First-principles data

compound  space group  system  functional  ionisation energy [eV]
VSn2PtS8  Cm, #8  freestanding sheet, 2 layers thick  r2SCAN  6.28